According to DFT-HSE06, Ge on Zr's site next to Si on Zr's site in monoclinic ZrO2 [P21/c] (charge +1, spin 1/2, about C1 symmetry, nucleus: Zr with 7 O at 2.04 to 2.27 Å, 2.25 Å from the atom with the most spin) (remark: the sign means little, as η is near 1) has a quadrupole coupling eQVzz/h of ⁹¹Zr of 19.9 MHz and a field-gradient asymmetry η of 0.96.
At the r2SCAN on HSE06 geometries level, Hf-site Ag (Ag_Hf) in HfZrO4 [Pc, no. 7] (polar orthorhombic phase, Hf and Zr in alternate (001) planes, charge -2, spin 1/2, about C1 symmetry, nucleus: Zr with 7 O at 2.05 to 2.24 Å, 3.44 Å from the atom with the most spin) (remark: not checked against measurements) shows a quadrupole coupling eQVzz/h of ⁹¹Zr of -18.9 MHz.